triclinic C$_{14}$H$_{10}$O$_2$N$_2$Br$_2$ (space group P$\bar{1}$) by r2SCAN+rVV10 → main component V$_{zz}$ of the EFG tensor at O 13.8 ×10²¹ V/m², asymmetry parameter of the electric field gradient at O 0.51, absolute value of eQV_zz/h at the oxygen nucleus 8.53 MHz, frequency of the uppermost O NQR line 2.45 MHz, main component V$_{zz}$ of the EFG tensor at N -8.55 ×10²¹ V/m², asymmetry parameter of the electric field gradient at N 0.43
Au2NiAl (space group P4/mmm) by r2SCAN → main component V$_{zz}$ of the EFG tensor at Ni -1.80 ×10²¹ V/m², asymmetry parameter of the electric field gradient at Ni 0.00, absolute value of eQV_zz/h at the nickel nucleus 7.06 MHz, frequency of the uppermost Ni NQR line 3.53 MHz, main component V$_{zz}$ of the EFG tensor at Al 0.67 ×10²¹ V/m², asymmetry parameter of the electric field gradient at Al 0.00